DFT results

| Formula | Symmetry | Case | Functional | Remark | Result |
|---|---|---|---|---|---|
| IrZnGa | P-62m | - | GGA-PBEsol | - | density of states within about 0.4 eV of the Fermi level 0.371 states/eV per atom |
| GeSi11C2 | Cm | N substituting for C (site 1 of 2), 1 in 6 | GGA-PBEsol | doubtful: the cell isn't fully relaxed | density of states within about 0.4 eV of the Fermi level 0.096 states/eV per atom |
| barium scandium titanium oxide Ba$_2$ScTiO$_6$ | Fm-3m, no. 225 | neutral point defect H$_\text{i}$, supercell of 30 atoms | r²SCAN | - | density of states within about 0.4 eV of the Fermi level 0.444 states/eV per atom; spin polarisation near the Fermi level -44.89 %; net spin moment of the cell 1.987 μB; largest spin moment on one atom 0.162 μB |
| ruthenium silicide Ru$_2$Si | C2/m, no. 12 | neutral point defect Ru$_\text{Si}$, supercell of 36 atoms | HSE | - | density of states within about 0.4 eV of the Fermi level 0.504 states/eV per atom |
| calcium copper aluminum sulfide CaCu$_2$AlS$_4$ | I-42m, no. 121 | neutral point defect V$_\text{Al}$, supercell of 32 atoms | r²SCAN | - | density of states within about 0.4 eV of the Fermi level 0.464 states/eV per atom |
| ordered Hf$_{0.5}$Zr$_{2.5}$Cu$_5$ | I4/mmm, no. 139 | - | r²SCAN | - | density of states within about 0.4 eV of the Fermi level 0.601 states/eV per atom; energy of mixing from Zr3Cu5 and Hf3Cu5 in the P4/mmm structure -1.795 meV/atom |
| strontium gallium germanide Sr$_4$Ga$_3$Ge | Pmm2, no. 25 | neutral point defect V$_\text{Ga}$ (site 2 of 3), supercell of 32 atoms | GGA-PBEsol | - | density of states within about 0.4 eV of the Fermi level 0.737 states/eV per atom |
| Ir4CuGa3 | I4/mmm | neutral Ga-on-Cu antisite, 32-atom cell | r²SCAN | - | density of states within about 0.4 eV of the Fermi level 0.251 states/eV per atom |
| barium lanthanum titanium oxide Ba$_3$LaTi$_4$O$_{12}$ | P4/mmm, no. 123 | - | OFR2 | - | density of states within about 0.4 eV of the Fermi level 0.199 states/eV per atom |
| 2H-tantalum(IV) sulfide | - | point defect Ge$_\text{S}$, 1 in every 16 substituted | vdW-DF2 | - | density of states within about 0.4 eV of the Fermi level 0.653 states/eV per atom |
| L12 TiPt$_3$ | - | point defect Ta$_\text{Ti}$, 1 in every 8 substituted | HSE | - | density of states within about 0.4 eV of the Fermi level 0.511 states/eV per atom |
| titanium tungsten nitride TiWN$_2$ | P3m1, no. 156 | neutral point defect V$_\text{W}$ (site 1 of 2), supercell of 32 atoms | GGA-PBEsol | - | density of states within about 0.4 eV of the Fermi level 0.512 states/eV per atom |
| Hf4Zr2CN5 | C2/m | O substituting for N (site 2 of 3), 1 in 15 | r²SCAN | - | density of states within about 0.4 eV of the Fermi level 0.274 states/eV per atom |
| zirconium titanium nitride ZrTi$_3$N | Pm-3m, no. 221 | - | DFT-LDA | - | density of states within about 0.4 eV of the Fermi level 0.979 states/eV per atom |
| D019 MoCo$_3$ | P6$_3$/mmc, no. 194 | point defect Al$_\text{Mo}$, dopant: Al, 16.7% | r²SCAN | - | density of states within about 0.4 eV of the Fermi level 0.766 states/eV per atom; spin polarisation near the Fermi level -21.51 %; net spin moment of the cell 9.075 μB; largest spin moment on one atom 0.788 μB |
| CV$_2$ | P-3m1, no. 164 | point defect Ge$_\text{C}$, 1 in every 9 substituted | HSE | - | density of states within about 0.4 eV of the Fermi level 0.408 states/eV per atom |
| lanthanum silver silicide LaAg$_2$Si$_2$ | I4/mmm, no. 139 | point defect As$_\text{Si}$, 1 in every 10 substituted | r²SCAN | - | density of states within about 0.4 eV of the Fermi level 0.232 states/eV per atom |
| barium nickel phosphide Ba$_2$NiP | R3m, no. 160 | point defect Sr$_\text{Ba}$ (site 2 of 2), 1 in every 14 substituted | GGA-PBEsol | - | density of states within about 0.4 eV of the Fermi level 0.665 states/eV per atom |
| La-Ag-Zn compound La$_3$Ag$_3$Zn$_8$ | C2/m, no. 12 | point defect Hf$_\text{La}$ (site 1 of 2), 1 in every 6 substituted | optPBE-vdW | - | density of states within about 0.4 eV of the Fermi level 0.601 states/eV per atom |
| iridium copper oxide Ir$_4$Cu$_3$O$_{12}$ | Im-3, no. 204 | point defect Au$_\text{Cu}$, 1 in every 6 substituted | r²SCAN | - | density of states within about 0.4 eV of the Fermi level 0.690 states/eV per atom |
| Ta-Mo-Rh-Co compound TaMoRh$_3$Co$_3$ | P-6m2, no. 187 | - | GGA-PBEsol | - | density of states within about 0.4 eV of the Fermi level 0.860 states/eV per atom; spin polarisation near the Fermi level -1.04 %; largest spin moment on one atom 0.273 μB |
| Pt$_3$Se$_4$Te$_2$ | R3, no. 146 | - | DFT-LDA | - | density of states within about 0.4 eV of the Fermi level 0.335 states/eV per atom |
| HfZr3Sb2As2 | P3m1 | neutral O interstitial, 32-atom cell | r²SCAN+rVV10 | - | density of states within about 0.4 eV of the Fermi level 0.323 states/eV per atom |
| Mg$_3$Y$_3$PdAuCu | P3, no. 143 | - | GGA-PBEsol | - | density of states within about 0.4 eV of the Fermi level 0.762 states/eV per atom |
| platinum ditelluride (PtTe$_2$) | P-3m1, no. 164 | point defect Ta$_\text{Pt}$, 1 in every 9 substituted | WC | - | density of states within about 0.4 eV of the Fermi level 0.445 states/eV per atom |
| barium titanium indium oxide Ba$_3$Ti$_2$InO$_9$ | P-3m1, no. 164 | - | BLYP | - | density of states within about 0.4 eV of the Fermi level 0.599 states/eV per atom |
| Hf$_2$Fe$_2$IrRhAlIn | I2$_1$2$_1$2$_1$, no. 24 | - | GGA-PBEsol | - | density of states within about 0.4 eV of the Fermi level 0.354 states/eV per atom; energy of mixing from Hf2Fe2IrRhAl2 and Hf2Fe2IrRhIn2 in the P-4m2 structure 2.805 meV/atom |
| TaSn$_3$S$_4$Se$_4$ | P2/m, no. 10 | neutral point defect V$_\text{Se}$ (next to 3 Sn), supercell of 24 atoms | rVV10 | - | density of states within about 0.4 eV of the Fermi level 0.328 states/eV per atom |
| aluminum gallium telluride Al$_2$GaTe$_3$ | C2/m, no. 12 | - | DFT-LDA | - | density of states within about 0.4 eV of the Fermi level 0.341 states/eV per atom |
| zirconium platinum silicide Zr$_3$Pt$_4$Si$_4$ | Immm, no. 71 | - | HISS | - | density of states within about 0.4 eV of the Fermi level 0.193 states/eV per atom |
| ordered Hf$_{0.5}$Zr$_{1.5}$N | Amm2, no. 38 | point defect S$_\text{N}$ (next to 1 Hf and 5 Zr), 1 in every 8 substituted | r²SCAN | - | density of states within about 0.4 eV of the Fermi level 0.423 states/eV per atom |
| ordered W$_5$Ge$_{0.5}$Si$_{2.5}$ | C2, no. 5 | point defect Cu$_\text{Si}$ (next to 2 Ge and 8 W), 1 in every 10 substituted | HSE | - | density of states within about 0.4 eV of the Fermi level 0.383 states/eV per atom |